Calculated properties

Crystal	Symmetry	System	Theory	Heat-carrier mean free path (median) [nm]	Median velocity of the phonons responsible for heat conduction [km s⁻¹]	κ-weighted median phonon relaxation time [ps]
orthorhombic dysprosium aluminate	-	T = 600 K	DFT-r2SCAN	31	3.2	9.1
orthorhombic MnOSe	Pnma	T = 600 K	r2SCAN+rVV10	51	3.1	14
Tb2O3	Ia-3	at 300 K	DFT-r2SCAN	150	2.6	49
cubic Ti3TaN4	Pm-3m	T = 300 K	DFT-r2SCAN	59	3.8	21
tetragonal GeVO4	I41md	T = 300 K	r2SCAN+U	49	4.5	9.7
MgGaAlO4	P4122	at 600 K	DFT-r2SCAN	87	5.2	13
rhombohedral Sn3Se4	R-3m	T = 300 K	r2SCAN+rVV10	13	1.5	8.0
tetragonal Mg6CdZnO8	P4/mmm	T = 300 K	DFT-r2SCAN	64	4.5	16
orthorhombic ZnInON	Pmc21	T = 600 K	DFT-r2SCAN	51	2.5	19
CuHg2InS4	Pmn21	at 300 K	DFT-r2SCAN	12	1.5	12
triclinic HZO	P-1	T = 300 K	DFT-r2SCAN	36	3.2	11
trigonal nickel tantalate	P321	T = 300 K	r2SCAN+U	89	3.0	27